DFT results

Compound  Symmetry  Theory  Result
Co5Al  Cmmm, #65  r²SCAN  n(Co 3d) per atom summed over filled states 7.8; Co 3d-band center vs. EF (occupied states) -2.75 eV; n(Al 3p) per atom summed over filled states 2.6; Al 3p-band center vs. EF (occupied states) -4.32 eV
Sc4C2Bi  R-3m, #166  r²SCAN  elastic tensor component C11 202 GPa; elastic tensor component C12 59.9 GPa; elastic tensor component C13 32.6 GPa; elastic tensor component C33 164 GPa; elastic tensor component C44 23.3 GPa; elastic tensor component C14 4.6 GPa
Ag2MgF4  Cmmm  r²SCAN  formation energy relative to the convex hull 41 meV/atom; cohesive energy per atom 3.84 eV/atom; ρ 5.75 g/cm³
K2TiHF7  P21/m  HSE06  calculated Eg^dir 7.22 eV; calculated Eg^SOC 7.21 eV
HfSi2  P6222  r²SCAN  N_5d(EF) of Hf in states/(eV·Hf atom) 0.57; N_3p(EF) of Si in states/(eV·Si atom) 0.16
CaIn2Sb2  R-3m, #166  r2SCAN+rVV10  mean net atomic charge of Ca from Bader analysis 1.43 e; mean net atomic charge of In from Bader analysis 0.41 e; mean net atomic charge of Sb from Bader analysis -1.13 e
Na2(O2)Cl  C2/m, #12  r²SCAN  n(Cl 3p) per atom summed over filled states 5.8; normalized first moment of the occupied Cl 3p projected density of states about the VBM -3.33 eV; n(O 2p) per atom summed over filled states 4.3; normalized first moment of the occupied O 2p projected density of states about the VBM -4.69 eV
MgCuGa5  P4/mmm, #123  r²SCAN  shortest Cu–Ga bond length 2.53 angstrom; smallest gallium–gallium separation d_min 2.77 angstrom; shortest Mg–Ga bond length 2.88 angstrom
Tl3AsBr6  P21/c, #14  r2SCAN+rVV10  formation energy relative to the convex hull 26 meV/atom; cohesive energy per atom 2.65 eV/atom; ρ 5.94 g/cm³; formation energy per atom including spin-orbit coupling -0.693 eV/atom
Rb3Ba2PaO6  C2/m, #12  r²SCAN  average QTAIM atomic volume of Rb 26.3 Å^3; average QTAIM atomic volume of Ba 25.1 Å^3; average QTAIM atomic volume of Pa 16.2 Å^3; average QTAIM atomic volume of O 17.2 Å^3
Mg3Pt2Au  P4/mmm, #123  r²SCAN  bare Drude plasma energy 6.72 eV; minimum unscreened plasma energy over polarizations 6.25 eV; lowest plasmon excitation energy 15.77 eV; plasmonic figure of merit −ε′/ε″ at 633 nm 1.0; solar energy absorption of an opaque layer 23 %; visible light transmittance of a 10 nm film 28 %
Cr2Rh3  I4/mmm, #139  r²SCAN  V/N 13.5 Å3/atom